Relaxed structures from a DFT study of an O vacancy near the interface of SiO2 on the polar faces of 4H-SiC

They can include metastable forms and reference structures, such as a clean host or a free molecule. Learned potentials proposed many of the starting structures, and made any amorphous part.

A reaction's end (C91H11NO62Si120), relaxed in r2SCAN:
285
Lattice="11.0972 0 0 -0.4268 11.089 0 -0.8096 0.6209 25.9901" pbc="T T T"
C 4.086 4.632 0.49
C 4.97 1.627 0.621
C 3.187 7.615 0.622
C 10.879 0.107 0.748
C 7.991 1.044 0.72
C 1.913 2.376 0.737
C 0.995 5.301 0.708
C 6.183 6.859 0.693
C 8.309 9.02 0.698
C 2.348 10.557 0.741
C 10.042 3.052 0.768
C 7.057 3.888 0.764
C 9.207 6.066 0.794
C 0.208 8.286 0.79
C 5.328 9.808 0.765
Si 3.656 2.888 1.21
Si 2.774 5.842 1.163
Si 7.06 10.319 1.249
Si 6.623 2.171 1.336
Si 5.761 5.124 1.284
Si 7.88 7.318 1.345
Si 4.9 8.081 1.323
Si 1.916 8.817 1.333
Si 4.064 11.04 1.345
Si 1.485 0.657 1.363
Si 0.632 3.575 1.363
Si 8.763 4.315 1.372
Si -0.202 6.582 1.421
Si 10.01 9.496 1.368
Si 9.661 1.363 1.477
C 3.64 2.89 3.143
C 2.768 5.835 3.114
C 1.489 0.662 3.244
C 6.613 2.145 3.223
C 0.639 3.603 3.244
C 8.754 4.351 3.246
C 5.746 5.105 3.183
C 7.893 7.312 3.224
C 4.895 8.065 3.204
C 1.923 8.799 3.22
C 10.02 9.515 3.248
C 7.052 10.306 3.175
C 4.055 11.029 3.225
C 9.621 1.382 3.313
C -0.205 6.565 3.275
Si 6.189 0.422 3.848
Si 3.204 1.171 3.843
Si 5.327 3.378 3.83
Si 2.359 4.116 3.808
Si 7.455 5.586 3.844
Si 4.465 6.333 3.814
Si 1.513 7.065 3.84
Si 6.609 8.565 3.825
Si 0.228 1.889 3.906
Si 8.316 2.626 3.876
Si 10.463 4.836 3.878
Si 9.599 7.798 3.879
Si 3.624 9.301 3.854
Si 0.636 10.021 3.87
Si 8.743 10.745 3.885
C 6.18 0.408 5.742
C 3.196 1.163 5.748
C 5.323 3.371 5.732
C 2.355 4.115 5.722
C 7.452 5.585 5.735
C 4.464 6.334 5.718
C 1.504 7.064 5.737
C 6.6 8.556 5.725
C 3.618 9.295 5.749
C 0.212 1.888 5.781
C 8.308 2.622 5.757
C 10.454 4.839 5.758
C 9.595 7.797 5.761
C 0.633 10.021 5.764
C 8.734 10.746 5.767
Si 1.492 0.659 6.395
Si 9.589 1.386 6.377
Si 6.595 2.128 6.369
Si 3.623 2.883 6.379
Si 0.65 3.618 6.373
Si 8.737 4.351 6.364
Si 5.738 5.101 6.354
Si 2.772 5.833 6.375
Si -0.207 6.568 6.364
Si 7.873 7.317 6.355
Si 4.894 8.058 6.364
Si 1.918 8.789 6.382
Si 10.02 9.522 6.391
Si 7.024 10.268 6.387
Si 4.047 11.017 6.383
C 9.58 1.382 8.249
C 8.734 4.347 8.241
C 5.729 5.101 8.238
C -0.208 6.571 8.24
C 7.864 7.321 8.231
C 1.484 0.66 8.285
C 6.584 2.117 8.253
C 3.617 2.875 8.28
C 0.649 3.617 8.252
C 2.763 5.83 8.274
C 4.889 8.054 8.26
C 1.911 8.786 8.273
C 10.014 9.525 8.275
C 7.016 10.269 8.279
C 4.037 11.011 8.281
Si 10.042 3.097 8.846
Si 6.994 3.848 8.835
Si 9.165 6.103 8.823
Si 7.875 0.907 8.91
Si 4.884 1.64 8.939
Si 1.912 2.39 8.923
Si 4.035 4.596 8.918
Si 1.056 5.335 8.908
Si 6.164 6.82 8.887
Si 3.191 7.554 8.915
Si 0.201 8.29 8.898
Si 8.296 9.036 8.898
Si 5.309 9.773 8.921
Si 2.334 10.512 8.915
Si -0.661 11.256 8.902
C 10.047 3.084 10.708
C 6.979 3.836 10.687
C 9.158 6.107 10.672
C 7.872 0.91 10.82
C 1.903 2.396 10.83
C 4.033 4.593 10.829
C 1.05 5.33 10.819
C 6.158 6.816 10.786
C 3.188 7.553 10.823
C 0.19 8.283 10.788
C 8.287 9.033 10.791
C 5.3 9.771 10.829
C 2.322 10.51 10.805
C -0.672 11.263 10.793
C 4.874 1.636 10.871
Si 8.727 4.342 11.105
Si 1.466 0.661 11.413
Si 9.58 1.413 11.447
Si 5.765 5.078 11.397
Si -0.261 6.547 11.398
Si 7.874 7.285 11.387
Si 1.893 8.784 11.425
Si 10.005 9.53 11.389
Si 7.01 10.268 11.442
Si 6.6 2.151 11.453
Si 3.593 2.883 11.511
Si 0.599 3.609 11.459
Si 2.761 5.829 11.464
Si 4.892 8.046 11.474
Si 4.012 10.985 11.492
C 8.729 4.325 12.829
C 1.461 0.659 13.271
C 5.804 5.061 13.28
C -0.293 6.518 13.299
C 7.887 7.255 13.28
C 1.868 8.779 13.302
C 9.998 9.543 13.252
C 7.002 10.268 13.332
C 9.568 1.438 13.419
C 6.608 2.161 13.384
C 0.554 3.61 13.414
C 2.776 5.842 13.373
C 4.902 8.038 13.424
C 4 10.965 13.421
C 3.566 2.898 13.483
Si 7.625 5.422 13.805
Si 9.583 7.799 13.838
Si 8.343 2.864 13.884
Si 10.184 4.778 13.858
Si 4.549 6.278 13.948
Si 1.41 7.056 13.908
Si 0.596 10.023 13.878
Si 8.714 10.765 13.921
Si 6.15 0.418 13.98
Si 3.137 1.124 14
Si 0.205 1.856 13.988
Si 5.334 3.391 13.974
Si 6.647 8.51 13.962
Si 2.233 4.18 14.058
Si 3.538 9.202 14.065
C 8.709 4.392 15.155
H 1.248 7.129 15.356
O 9.525 7.934 15.465
O 0.618 10.17 15.522
O 6.011 0.464 15.594
O 2.892 0.986 15.634
O 0.375 1.632 15.648
O 5.491 3.586 15.608
O 4.807 6.132 15.577
O 6.974 8.542 15.592
O 8.717 10.511 15.552
O 1.972 4.479 15.672
O 3.295 8.947 15.691
Si 8.471 8.997 16.111
Si 1.447 0.498 16.233
H 8.689 4.43 16.241
Si 5.174 4.869 16.545
H 10.353 1.715 17.069
Si 2.388 5.13 17.11
O 2.45 6.746 17.113
Si 6.213 0.713 17.169
Si 3.047 8.261 17.165
O 7.393 1.807 17.328
O 3.858 4.545 17.421
O 6.26 5.181 17.697
O 8.771 8.937 17.666
O 4.521 8.207 17.834
O 6.191 10.35 17.777
O 0.996 11.412 17.833
O 4.876 1.288 17.882
O 9.963 1.484 17.924
O 1.994 9.06 18.129
O 1.486 4.595 18.342
Si 8.576 2.14 18.377
O 8.741 3.756 18.519
Si 5.616 9.095 18.632
O 8.908 6.454 18.717
Si 8.434 7.993 18.925
Si 1.28 10.278 19
O 6.828 8.117 19.11
O 2.961 2.571 19.228
Si 4.503 2.067 19.268
Si 5.859 4.897 19.287
O 5.469 3.344 19.464
Si 8.682 5.047 19.498
Si 1.885 3.679 19.636
O 8.159 1.434 19.774
H 4.811 5.801 19.757
O 4.895 9.677 19.915
O 9.301 8.616 20.128
O 2.368 10.778 20.086
O 0.521 2.996 20.18
O 7.206 5.137 20.159
O 4.76 1.084 20.502
Si -0.719 9.754 20.578
O 9.788 4.861 20.661
H 2.793 8.309 20.817
Si 3.903 10.582 20.82
O 2.456 4.609 20.877
O 9.468 11.012 21.12
Si 8.778 1.114 21.227
Si -0.508 3.595 21.287
N 3.083 8.954 21.546
O 9.562 2.448 21.723
O 1.073 6.655 21.724
O -0.022 9.038 21.907
H 2.251 9.214 22.064
O 7.518 0.836 22.224
Si 1.674 5.208 22.169
H 3.716 8.479 22.184
O 4.683 10.617 22.3
O 0.422 4.201 22.497
Si 0.225 7.644 22.691
Si 5.742 11.538 23.069
O 9.979 6.855 23.175
O 2.562 5.512 23.491
O 5.324 1.623 23.784
O 1.172 7.916 23.992
O 8.873 4.48 24.083
O 4.134 3.702 24.21
O 2.708 1.55 24.33
O 9.793 2.037 24.311
O 5.108 5.997 24.296
O 3.945 8.165 24.269
O 6.678 8.282 24.261
O 2.396 10.091 24.317
O 8.776 10.349 24.328
O 0.043 11.268 24.312
Si 9.614 5.911 24.444
O 6.248 10.732 24.378
Si 3.708 5.175 24.596
Si 4.154 2.196 24.713
Si 5.35 7.515 24.823
Si 2.445 8.542 24.777
Si 7.363 9.681 24.84
Si 1.541 11.322 24.89
Si 9.669 11.629 24.873
Si 8.83 3.136 25.029
O 7.473 2.166 25.316
O -0.071 5.7 25.26
O 8.562 6.782 25.331
H 1.019 3.005 25.632
H 6.275 4.492 25.66
H -0.626 8.863 25.685
H 4.487 10.438 25.662

A reaction's end (C91H11NO62Si120), relaxed in r2SCAN:
285
Lattice="11.0972 0 0 -0.4268 11.089 0 -0.8096 0.6209 25.9901" pbc="T T T"
C 4.04 4.638 0.504
C 3.155 7.633 0.626
C 7.938 1.046 0.73
C 4.895 1.647 0.667
C 0.955 5.304 0.723
C 6.138 6.864 0.699
C 8.248 9.03 0.698
C 10.833 0.116 0.767
C 1.864 2.386 0.766
C 9.993 3.054 0.778
C 7.013 3.892 0.774
C 9.164 6.068 0.812
C 0.165 8.29 0.8
C 5.287 9.823 0.774
C 2.295 10.56 0.762
Si 3.599 2.907 1.248
Si 2.737 5.858 1.166
Si 6.574 2.178 1.345
Si 5.72 5.131 1.29
Si 7.835 7.323 1.347
Si 4.862 8.09 1.328
Si 1.877 8.819 1.343
Si 7.015 10.325 1.267
Si 1.44 0.664 1.382
Si 0.585 3.582 1.38
Si 8.719 4.318 1.386
Si -0.242 6.586 1.43
Si 9.962 9.5 1.37
Si 4.012 11.044 1.362
Si 9.614 1.368 1.49
C 2.741 5.843 3.122
C 6.583 2.151 3.232
C 3.606 2.901 3.169
C 5.718 5.11 3.191
C 7.866 7.317 3.23
C 4.869 8.073 3.212
C 1.895 8.803 3.23
C 7.024 10.312 3.188
C 4.024 11.034 3.24
C 1.458 0.668 3.261
C 9.591 1.388 3.325
C 0.607 3.609 3.259
C 8.725 4.354 3.259
C -0.231 6.57 3.284
C 9.989 9.519 3.253
Si 5.3 3.386 3.841
Si 2.329 4.126 3.821
Si 7.43 5.592 3.85
Si 4.441 6.34 3.818
Si 1.489 7.07 3.847
Si 6.585 8.57 3.831
Si 6.162 0.428 3.857
Si 3.175 1.177 3.856
Si 0.2 1.895 3.917
Si 8.289 2.63 3.886
Si 10.436 4.842 3.888
Si 9.574 7.802 3.883
Si 3.598 9.305 3.862
Si 0.609 10.024 3.876
Si 8.718 10.75 3.893
C 6.17 0.412 5.75
C 5.312 3.375 5.741
C 2.341 4.121 5.732
C 7.442 5.59 5.742
C 4.454 6.338 5.724
C 1.494 7.068 5.743
C 6.592 8.561 5.731
C 3.183 1.168 5.758
C 0.2 1.893 5.792
C 8.296 2.627 5.768
C 10.442 4.845 5.767
C 9.586 7.802 5.765
C 3.608 9.299 5.756
C 0.621 10.025 5.771
C 8.725 10.751 5.774
Si 1.482 0.664 6.401
Si 9.58 1.391 6.385
Si 6.587 2.132 6.375
Si 3.612 2.888 6.384
Si 0.64 3.624 6.381
Si 8.729 4.355 6.371
Si 5.731 5.104 6.356
Si 2.764 5.838 6.378
Si -0.214 6.573 6.368
Si 7.868 7.322 6.357
Si 4.887 8.062 6.365
Si 1.909 8.793 6.385
Si 10.012 9.527 6.395
Si 7.018 10.273 6.39
Si 4.038 11.022 6.386
C 8.742 4.35 8.249
C 5.736 5.101 8.239
C -0.202 6.574 8.245
C 7.876 7.325 8.232
C 1.487 0.665 8.292
C 9.587 1.385 8.259
C 6.591 2.12 8.259
C 3.621 2.879 8.284
C 0.653 3.621 8.261
C 2.768 5.833 8.277
C 4.899 8.056 8.259
C 1.916 8.791 8.275
C 10.021 9.529 8.28
C 7.025 10.274 8.281
C 4.044 11.016 8.282
Si 7.005 3.85 8.838
Si 9.175 6.106 8.828
Si 7.885 0.911 8.915
Si 4.893 1.647 8.938
Si 1.92 2.394 8.929
Si 10.051 3.099 8.855
Si 4.044 4.6 8.917
Si 1.064 5.338 8.913
Si 6.18 6.82 8.877
Si 3.2 7.557 8.907
Si 0.208 8.293 8.898
Si 8.307 9.038 8.901
Si 5.321 9.779 8.913
Si 2.342 10.517 8.912
Si -0.654 11.259 8.911
C 10.071 3.084 10.719
C 7.007 3.837 10.69
C 9.185 6.107 10.678
C 7.896 0.914 10.827
C 1.924 2.398 10.84
C 4.056 4.596 10.827
C 1.07 5.331 10.826
C 6.194 6.81 10.766
C 3.214 7.555 10.807
C 0.211 8.284 10.788
C 8.313 9.034 10.797
C 5.329 9.777 10.814
C 2.346 10.517 10.801
C -0.65 11.263 10.805
C 4.898 1.646 10.867
Si 8.753 4.344 11.112
Si 1.491 0.663 11.419
Si 5.793 5.079 11.387
Si -0.235 6.55 11.407
Si 7.904 7.286 11.387
Si 4.935 8.04 11.427
Si 1.918 8.786 11.404
Si 10.031 9.529 11.4
Si 7.039 10.271 11.44
Si 9.606 1.414 11.46
Si 6.626 2.154 11.455
Si 3.617 2.889 11.514
Si 0.624 3.61 11.472
Si 2.786 5.835 11.453
Si 4.044 10.995 11.472
C 8.767 4.326 12.837
C 1.5 0.657 13.28
C 5.842 5.062 13.268
C -0.252 6.522 13.315
C 7.932 7.254 13.284
C 4.974 8.026 13.335
C 1.915 8.782 13.273
C 10.042 9.54 13.27
C 7.046 10.27 13.33
C 9.607 1.438 13.441
C 6.644 2.165 13.39
C 0.59 3.609 13.44
C 2.813 5.85 13.358
C 4.052 10.975 13.394
C 3.6 2.903 13.493
Si 7.66 5.424 13.806
Si 8.379 2.866 13.893
Si 10.22 4.78 13.871
Si 4.588 6.289 13.906
Si 1.46 7.067 13.902
Si 9.623 7.799 13.86
Si 6.692 8.512 13.946
Si 3.628 9.191 13.935
Si 0.651 10.016 13.879
Si 8.755 10.761 13.938
Si 6.198 0.419 13.978
Si 3.18 1.12 13.996
Si 0.248 1.848 14.018
Si 5.371 3.398 13.971
Si 2.271 4.198 14.066
C 8.738 4.395 15.163
H 1.322 7.166 15.353
O 4.826 6.156 15.543
O 9.553 7.929 15.494
O 3.554 8.809 15.513
O 0.704 10.133 15.529
O 6.095 0.444 15.598
O 2.953 0.966 15.63
O 5.536 3.616 15.603
O 7.002 8.551 15.585
O 8.755 10.501 15.572
O 0.433 1.592 15.68
O 2.013 4.557 15.677
Si 8.492 8.99 16.137
H 8.714 4.435 16.25
Si 1.523 0.463 16.25
Si 5.218 4.909 16.523
Si 3.427 8.222 17.003
H 10.371 1.733 17.131
Si 2.44 5.216 17.11
O 2.55 6.847 17.148
Si 6.221 0.77 17.166
O 7.437 1.817 17.368
O 3.9 4.595 17.409
O 4.87 1.493 17.72
O 6.302 5.246 17.668
O 4.872 8.022 17.688
O 8.761 8.948 17.705
O 2.839 9.474 17.814
O 6.086 10.436 17.906
O 1.11 11.326 17.855
O 9.998 1.552 18.004
O 1.514 4.7 18.335
H 0.06 8.549 18.289
Si 8.593 2.184 18.442
O 8.729 3.811 18.579
Si 5.642 9.064 18.66
O 8.981 6.551 18.828
Si 1.709 10.094 18.778
Si 8.443 8.075 19.03
Si 4.5 2.223 19.124
N 0.562 8.885 19.1
O 2.942 2.655 19.237
O 6.85 8.159 19.219
Si 5.862 5.022 19.258
O 5.454 3.469 19.446
Si 8.68 5.118 19.546
Si 1.858 3.776 19.644
H 0.892 8.093 19.638
H 4.806 5.93 19.695
O 8.149 1.47 19.83
O 4.772 9.501 19.938
O 4.838 1.119 20.243
O 0.491 3.088 20.177
O 7.188 5.244 20.159
O 2.417 10.537 20.192
O 9.11 8.78 20.292
H -0.324 10.896 20.337
O 9.748 4.907 20.73
Si 3.987 10.712 20.65
O 2.411 4.716 20.876
Si 9.941 9.939 21.052
Si -0.538 3.634 21.32
Si 8.513 1.256 21.389
O 9.527 2.482 21.748
O 8.801 10.928 21.695
O 1.015 6.764 21.759
O 7.126 1.241 22.239
Si 1.626 5.305 22.178
O -0.286 9.114 22.164
O 4.491 10.662 22.192
O 0.406 4.254 22.508
Si 0.153 7.699 22.78
Si 5.534 11.559 23.072
O 9.942 6.822 23.212
O 2.518 5.556 23.505
O 5.086 1.481 23.934
O 8.825 4.462 24.092
O 1.123 7.943 24.061
O 4.072 3.704 24.218
O 6.189 10.659 24.227
O 9.73 2.021 24.319
O 5.059 5.994 24.312
O 3.92 8.196 24.269
O 6.658 8.243 24.284
O 2.38 10.144 24.339
O -0.028 11.226 24.334
O 2.522 1.633 24.405
O 8.717 10.342 24.386
Si 9.576 5.883 24.47
Si 3.655 5.187 24.605
Si 3.985 2.225 24.792
Si 5.3 7.516 24.822
Si 2.428 8.584 24.769
Si 7.297 9.67 24.828
Si 1.464 11.328 24.913
Si 9.612 11.62 24.897
Si 8.773 3.125 25.041
O 7.41 2.156 25.321
O -0.106 5.669 25.281
O 8.529 6.761 25.354
H 0.979 3.018 25.661
H 6.236 4.498 25.669
H -0.661 8.865 25.696
H 4.449 10.462 25.671

A reaction's end (C91H11NO62Si120), relaxed in HSE06:
285
Lattice="11.0972 0 0 -0.4268 11.089 0 -0.8096 0.6209 25.9901" pbc="T T T"
C 4.074 4.635 0.515
C 4.961 1.632 0.647
C 3.179 7.632 0.635
C 7.981 1.061 0.735
C 0.985 5.312 0.727
C 6.17 6.867 0.724
C 8.289 9.04 0.712
C 10.866 0.124 0.776
C 1.902 2.388 0.768
C 10.029 3.064 0.799
C 7.046 3.9 0.789
C 9.202 6.08 0.807
C 0.197 8.3 0.813
C 5.32 9.822 0.791
C 2.333 10.573 0.767
Si 3.646 2.896 1.237
Si 2.764 5.858 1.18
Si 5.749 5.133 1.309
Si 4.887 8.093 1.343
Si 7.049 10.337 1.277
Si 1.473 0.67 1.392
Si 6.613 2.183 1.361
Si 0.622 3.589 1.391
Si 8.752 4.331 1.396
Si -0.211 6.594 1.445
Si 7.87 7.33 1.36
Si 1.908 8.829 1.352
Si 9.996 9.51 1.387
Si 4.051 11.05 1.37
Si 9.648 1.377 1.504
C 2.76 5.848 3.13
C 6.604 2.157 3.245
C 3.631 2.9 3.165
C 5.735 5.115 3.205
C 7.886 7.325 3.24
C 4.885 8.078 3.224
C 1.914 8.812 3.238
C 7.043 10.319 3.196
C 4.044 11.041 3.248
C 1.478 0.673 3.269
C 9.611 1.395 3.338
C 0.629 3.615 3.268
C 8.745 4.365 3.267
C -0.212 6.578 3.297
C 10.008 9.528 3.266
Si 5.317 3.39 3.85
Si 2.351 4.129 3.825
Si 4.455 6.346 3.83
Si 6.599 8.578 3.839
Si 6.179 0.434 3.867
Si 3.194 1.183 3.863
Si 0.219 1.901 3.926
Si 8.307 2.639 3.894
Si 10.454 4.849 3.897
Si 7.445 5.6 3.86
Si 1.506 7.077 3.856
Si 9.59 7.81 3.894
Si 3.614 9.313 3.871
Si 0.626 10.031 3.887
Si 8.734 10.757 3.904
C 5.315 3.383 5.748
C 2.348 4.127 5.736
C 7.444 5.598 5.749
C 4.456 6.346 5.731
C 6.592 8.569 5.737
C 6.172 0.419 5.757
C 3.187 1.175 5.763
C 0.204 1.9 5.798
C 8.299 2.635 5.773
C 10.447 4.852 5.773
C 1.498 7.076 5.75
C 9.588 7.81 5.774
C 3.61 9.307 5.763
C 0.624 10.032 5.779
C 8.726 10.757 5.782
Si 1.484 0.671 6.408
Si 9.581 1.398 6.388
Si 6.587 2.139 6.38
Si 3.615 2.894 6.392
Si 0.644 3.631 6.384
Si 8.73 4.363 6.375
Si 5.73 5.114 6.363
Si 2.765 5.846 6.386
Si -0.213 6.581 6.374
Si 7.866 7.33 6.364
Si 4.886 8.07 6.374
Si 1.91 8.801 6.394
Si 10.012 9.534 6.403
Si 7.016 10.28 6.399
Si 4.038 11.029 6.395
C 5.721 5.113 8.245
C -0.213 6.583 8.248
C 7.857 7.334 8.237
C 1.477 0.671 8.296
C 9.574 1.392 8.258
C 6.577 2.127 8.261
C 3.61 2.886 8.289
C 0.644 3.628 8.26
C 8.728 4.358 8.25
C 2.756 5.842 8.283
C 4.882 8.066 8.267
C 1.905 8.799 8.283
C 10.009 9.537 8.285
C 7.009 10.282 8.288
C 4.03 11.023 8.291
Si 6.987 3.859 8.835
Si 9.159 6.116 8.824
Si 7.87 0.92 8.917
Si 4.877 1.652 8.946
Si 1.906 2.401 8.932
Si 10.037 3.107 8.851
Si 4.029 4.607 8.923
Si 1.049 5.346 8.914
Si 6.158 6.833 8.889
Si 3.184 7.567 8.92
Si 0.195 8.302 8.904
Si 8.291 9.048 8.903
Si 5.302 9.786 8.926
Si 2.327 10.524 8.923
Si -0.667 11.268 8.911
C 10.045 3.092 10.709
C 6.973 3.847 10.683
C 9.154 6.12 10.669
C 7.869 0.923 10.824
C 1.898 2.405 10.838
C 4.027 4.604 10.828
C 1.043 5.338 10.821
C 6.152 6.83 10.784
C 3.181 7.566 10.824
C 0.186 8.293 10.793
C 8.284 9.045 10.794
C 5.295 9.785 10.829
C 2.316 10.522 10.812
C -0.677 11.274 10.801
C 4.868 1.648 10.875
Si 8.723 4.353 11.09
Si 1.461 0.672 11.421
Si 6.596 2.164 11.45
Si 5.76 5.09 11.387
Si -0.267 6.558 11.396
Si 7.87 7.297 11.38
Si 1.887 8.797 11.43
Si 10.002 9.541 11.391
Si 7.006 10.28 11.437
Si 9.577 1.425 11.454
Si 3.588 2.895 11.514
Si 0.593 3.617 11.465
Si 2.753 5.84 11.456
Si 4.886 8.061 11.468
Si 4.006 10.997 11.494
C 8.726 4.334 12.812
C 1.458 0.669 13.282
C 5.802 5.075 13.264
C -0.298 6.525 13.293
C 7.883 7.263 13.269
C 1.864 8.791 13.307
C 9.998 9.553 13.255
C 6.998 10.279 13.323
C 9.567 1.45 13.427
C 6.606 2.176 13.375
C 0.548 3.617 13.421
C 2.769 5.853 13.358
C 4.896 8.054 13.409
C 3.996 10.977 13.421
C 3.561 2.91 13.483
Si 10.178 4.787 13.845
Si 7.622 5.432 13.785
Si 9.578 7.807 13.828
Si 8.339 2.878 13.87
Si 4.54 6.294 13.916
Si 1.406 7.064 13.9
Si 6.644 8.52 13.945
Si 0.594 10.034 13.891
Si 8.709 10.772 13.915
Si 6.149 0.432 13.966
Si 3.132 1.134 14.006
Si 0.206 1.861 14.009
Si 5.332 3.407 13.957
Si 2.229 4.196 14.051
Si 3.536 9.214 14.066
C 8.702 4.404 15.129
H 1.249 7.129 15.348
O 4.787 6.162 15.539
O 9.518 7.935 15.453
O 0.624 10.179 15.537
O 8.71 10.508 15.542
O 6.024 0.482 15.578
O 2.895 0.99 15.64
O 5.493 3.617 15.585
O 6.969 8.546 15.571
O 0.39 1.625 15.671
O 1.967 4.506 15.663
O 3.305 8.966 15.695
Si 8.462 8.995 16.093
H 8.681 4.447 16.213
Si 1.466 0.493 16.266
Si 5.174 4.911 16.5
Si 6.22 0.729 17.147
H 10.357 1.755 17.059
Si 2.392 5.166 17.091
O 2.461 6.776 17.094
Si 3.068 8.28 17.172
O 7.4 1.814 17.32
O 3.865 4.577 17.383
O 6.276 5.266 17.618
O 8.75 8.933 17.647
O 4.873 1.326 17.839
O 4.537 8.233 17.844
O 6.176 10.372 17.769
O 9.972 1.538 17.918
O 1.068 11.388 17.879
O 2.029 9.063 18.158
O 1.486 4.657 18.331
Si 8.574 2.162 18.372
O 8.703 3.778 18.522
Si 5.611 9.127 18.649
O 8.896 6.476 18.728
Si 8.431 8.018 18.926
Si 4.486 2.209 19.145
Si 1.317 10.239 19.062
O 2.927 2.628 19.157
Si 5.845 5.005 19.2
O 6.835 8.188 19.152
O 5.471 3.444 19.337
Si 8.648 5.069 19.5
Si 1.849 3.725 19.617
H 4.773 5.881 19.624
O 8.16 1.434 19.757
O 4.861 9.816 19.87
O 0.485 3.033 20.145
O 7.163 5.2 20.123
O 9.337 8.634 20.096
O 2.403 10.619 20.257
O 4.739 1.29 20.44
Si -0.707 9.753 20.611
O 9.725 4.845 20.678
Si 3.971 10.832 20.701
O 2.433 4.597 20.884
H 3.372 7.285 21.025
O 9.445 11 21.121
Si 8.746 1.093 21.217
Si -0.546 3.587 21.279
N 4.326 7.39 21.344
O 9.541 2.42 21.718
O 1.081 6.641 21.753
H 4.563 6.549 21.851
O -0.041 9.031 21.93
H 4.331 8.144 22.017
O 7.433 0.79 22.159
Si 1.652 5.185 22.186
O 4.535 10.641 22.217
O 0.393 4.18 22.48
Si 0.26 7.656 22.712
Si 5.667 11.493 23.032
O 10.014 6.864 23.215
O 2.526 5.416 23.528
O 5.272 1.565 23.785
O 1.208 7.923 24.004
O 8.867 4.499 24.123
O 9.767 2.054 24.337
O 4.209 3.706 24.257
O 5.06 6.024 24.317
O 3.973 8.244 24.319
O 6.696 8.25 24.311
O 2.386 10.136 24.349
O 6.185 10.652 24.3
O 0.02 11.291 24.346
O 2.676 1.595 24.37
O 8.735 10.392 24.355
Si 9.626 5.924 24.474
Si 3.694 5.159 24.627
Si 4.143 2.195 24.739
Si 2.459 8.585 24.78
Si 7.339 9.681 24.849
Si 5.335 7.53 24.856
Si 1.52 11.351 24.916
Si 9.648 11.652 24.905
Si 8.814 3.152 25.063
O -0.072 5.699 25.301
O 7.458 2.173 25.351
O 8.585 6.795 25.367
H 1.008 3.015 25.664
H 6.261 4.505 25.685
H -0.635 8.875 25.709
H 4.48 10.452 25.689
